{"compound": "rhombohedral Al4 Co1 Pt2", "space_group": "R-3m", "method": "r2SCAN meta-GGA", "V/N [A^3/atom]": 14.6}
{"compound": "rhombohedral Al1 V3 Zr2", "space_group": "R-3m", "method": "HSE06 hybrid DFT", "bulk elastic modulus [GPa]": 141}